Computed values

compound & space group & system & theory & remark & result \\
\hline
aqueous conversion of [Ca(C2H5O7P2)(H2O)6]⁻ (distorted capped trigonal prismatic, singlet, ligand bound by 1 phosphoryl O, protonated at alcohol O and phosphoryl O) to [Ca(C2H5O7P2)(H2O)4]⁻ (octahedral, singlet, ligand bound by 2 phosphoryl O, protonated at alcohol O and phosphoryl O) & - & balanced by liquid water; ligand, in any protonation state: 1-hydroxyethane-1,1-diphosphonate & LC-ωPBE-D3(BJ)/SMD//B3LYP-D4 with no outer waters & not checked against measurements & ΔG° at 25 °C -30.7 kJ/mol \\
non-crystalline InGaZnO$_4$ & - & Ga atom (neighbours O at 1.79, 1.83, 1.85 and 1.89 Å; nearest metal Ga at 2.90 Å; 4.58 Å from the defect) at an O vacancy holding one H (charge 0; as H on metal; the missing O was bonded to 1 Ga and 2 Zn; nearest metals Zn at 1.8 Å, Ga at 1.9 Å, Zn at 2.0 Å, Zn at 2.7 Å and Zn at 3.3 Å) & r²SCAN & not checked against measurements; a learned potential made the glass; it may ionize in a larger cell; this method's Ga and In couplings were 30 to 70% too small in two measured radicals; the isotropic part lacks core polarization; this form is never the stable one in HSE06 & ⁶⁹Ga isotropic HFC constant 144 MHz; ⁶⁹Ga principal hyperfine coupling (smallest in magnitude) 141 MHz; ⁶⁹Ga HFC tensor principal value of intermediate magnitude 141 MHz; principal value of A(⁶⁹Ga) with the largest magnitude 152 MHz \\
bilayer of BiTeBr (Te-Bi-Br from the bottom) on BiTeBr (Br-Bi-Te from the bottom) in AcB AcB stacking & - & stacking written from the bottom layer up, anion sites capitalized & rev-vdW-DF2 & not checked against measurements; sensitive to the choice of valence shells & stacking energy relative to AcB CbA -22.42 meV per unit cell; interlayer spacing d (between the facing atomic planes) 3.040 Å \\
interstitial hydrogen in amorphous indium silicon zinc oxide (In:Si:Zn = 3:1:2) & - & charge -1, hydroxyl configuration, O coordinated to Si at 1.68 Å and Zn at 1.98 Å, second-nearest O to H at 1.54 Å & r²SCAN & a learned potential made the glass; this method's wavenumbers just missed their lab check & O-H stretching vibration wavenumber without anharmonic correction 2937 1/cm; oxygen–hydrogen bond length 1.005 Å; net atomic charge of H from Bader analysis 0.65 e \\
C interstitial near the interface of SiO$_2$ on the (0001) and (000-1) faces of 4H-SiC, model 3 & - & 0.9 Å into the amorphous SiO2 from interface 1, the Si face, (0001), of 4H-SiC against SiO2, bonded to 1 C + 1 H at charge +2, bonded to 1 C + 1 H + 1 Si at charge -2 & HSE06 & one site in one model; the defect moves or rebonds away from this site & total spin moment in charge state +2 0.00 μB; distance from the C atom to its nearest bonded neighbor, H, in the +2 charge state 1.066 Å; IAO atomic charge of C for the defect in charge state +2 -0.18 e \\
wurtzite aluminum nitride & - & Zn–vacancy complex ($\mathrm{Zn_{Al}}$–$\mathrm{V_{N}}$), N↑ − N↓ equivalent to 0 μB at q = +2 and 1 μB at q = +1 & HSE06 & such values missed their lab check & E$_{rel}$ (q = +2, from the q = +1 geometry) 1.13 eV; dimensionless Huang–Rhys coupling constant S for the defect relaxing in charge state +2 from its charge +1 geometry 32; effective mode energy in charge state +2, one-dimensional +2/+1 configuration coordinate 31 meV; E$_{rel}$ (q = +1, from the q = +2 geometry) 1.22 eV; dimensionless Huang–Rhys coupling constant S for the defect relaxing in charge state +1 from its charge +2 geometry 33; effective mode energy in charge state +1, one-dimensional +2/+1 configuration coordinate 33 meV \\
hexagonal lanthana & P-3m1, #164 & Cr atom occupying a La lattice site ($\mathrm{Cr_{La}}$), charge -2, spin 5/2, about C1 symmetry, nucleus: O with 4 La at 2.33 to 2.65 Å, 2.89 Å from the atom with the most spin & DD-PBE0 on HSE06 geometries & this charge is never the stable one; the ground state is unsure & ¹⁷O Fermi contact term -4.38 MHz; ¹⁷O anisotropic hfi parameter (A∥ − a)/2 -1.15 MHz; ¹⁷O C$_Q$ -1.74 MHz; Voronoi spin population of the atom 0.063 electrons \\
dicobalt hexacarbonyl tert-butylacetylene adsorbed on bare W(110) & - & coverage 0.67 per nm², intact & rev-vdW-DF2 & partly dissociated, with a bond stretched by over 18% & shortest interfacial Co-W bond, adsorbate Co to substrate W 2.52 Å \\
SiO$_2$ (amorphous, OH coverage 4.1 nm⁻²) & - & reaction O-H* + O-Ti(C5Me5)(OMe)2* → (O)2Ti(C5Me5)(OMe)* + MeOH (later ligand exchange; following O-H* + Ti(C5Me5)(OMe)3 → O-Ti(C5Me5)(OMe)2* + MeOH; the grafted Ti is bonded to one O of the surface), cell area 1.45 nm² & r2SCAN+rVV10 & may be largely strain; one patch of a glass that a learned potential made & energy of the slab's highest occupied state with respect to vacuum after reaction and desorption of any gaseous byproduct -5.72 eV; lowest unoccupied eigenvalue of the final-state slab (E$_{vac}$ = 0, any gas-phase product removed) -2.37 eV; difference in surface-normal dipole per cell, reacted surface without any gaseous product minus the step's starting surface (positive towards the vacuum) 0.01 e Å \\
clean (010)-oriented NiSi surface (Pnma convention, b shorter than a and c) & - & S atom (in C4H9S; bonded to C, and to 2 Si of the surface) of reacted BuSH (split into C4H9S (on Si) and H (on Si)), areal coverage of 0.89 per square nanometer & r2SCAN+rVV10 & the thin slab distorts; the surface is metastable, as it has a lower form; other products may be lower & S–C bond length 1.84 Å; closest S–Si contact distance to the surface 2.30 Å; maximum bond length r$_{max}$(S–Si_surf) 2.34 Å; height along the surface normal, measured from the adsorbate-free slab's topmost heavy atom 1.7 Å \\
amorphous Ga-Zn-O with Ga:Zn = 1:2 & - & O atom (bonded to 4 Zn; to 5 Zn without the defect; 3.67 Å from the defect) at interstitial H (charge +1; as a hydroxyl; nearest metals Zn at 2.5 Å, Zn at 2.5 Å, Zn at 2.5 Å, Zn at 2.8 Å and Zn at 2.8 Å) & r²SCAN & such values missed their lab check; a learned potential made the glass & ¹⁷O quadrupole coupling C_Q (eQV_zz/h) 2.72 MHz; electric field gradient asymmetry parameter 0.38 \\
the reaction Ni(CH2CHCH2)2* → Ni(CH2CHCH2)* + CH2CHCH2* on Al/Ni-terminated NiAl(110) precovered with 6.4 CH3 per nm² & - & 0.94 nm² cell & rev-vdW-DF2 & this method missed its lab check on clean surfaces' barriers; the barrier may be far too high, as the path may not begin at the reactant's lowest pose; the layer rearranges into a higher form than its reference, and a lower one may exist; it binds differently on the clean surface & difference in gas-referenced transition-state energy between the covered and clean surfaces (covered − clean) 1.42 eV \\